{"formula": "amorphous InGaZnO4 of low density (5.53 g/cm³)", "case": "O atom (bonded to 2 In and 1 Ga at 1.87 to 2.17 Å), defect-free, quenched sample 4", "xc": "DFT-r2SCAN", "remark": "such values missed their lab check; a learned potential made the glass", "oxygen-17 quadrupolar coupling C_Q [MHz]": 3.21, "asymmetry parameter of the nuclear quadrupole interaction": 0.79}